SrAgAs in I41md, #109
functional: rSCAN
remark: doubtful: it includes the strain energy of another functional's geometry
formation energy per atom: -0.83 eV atom⁻¹

In3AlGaPAs4 in C2, #5
functional: DFT (r2SCAN)
computed Eg: 0.75 eV

CoAl2Ga2 in C2/m, #12
functional: DFT (r2SCAN)
mean first-shell distance at the Ga site: 2.708 angstrom

AuAg2Sn4 in C2/m, #12, -3% biaxial strain in the (001) plane
functional: hybrid DFT (HSE06)
DOS near EF (about ±0.2 eV): 0.327 states/eV per atom

1T-NbSe2 in P-3m1, -1.2% uniaxial strain along [1-100]
functional: r2SCAN+D3(BJ)
lattice constant a: 3.453 angstrom
unit cell dimension c: 6.257 angstrom
theoretical density: 6.400 g/cm3
average nearest-neighbor distance: 2.592 angstrom
shortest bond length from Nb to its first coordination sphere: 2.592 angstrom
distance from niobium to the furthest atom in its first coordination sphere: 2.598 angstrom
measured: unstrained NbSe2 (4H): density = 6.46 g/cm³; unstrained NbSe2 (CdI2 type, P-3m1): a = 3.53, c = 6.29 Å (listed with 1050 C)

V6Zn2N in P4/mmm, #123
functional: SevenNet-0 (machine-learned potential)
C44: 8.58 GPa
isotropic Poisson ratio (VRH): 0.432

Sr2W2N5 in C2/m, #12
functional: PET-OMAD-S (machine-learned potential)
remark: without LO-TO splitting
ω_max(Γ): 928 1/cm

Ag3P11 in Cm, at 3 GPa
functional: DFT-PBEsol
electron band mass: 0.44 m_e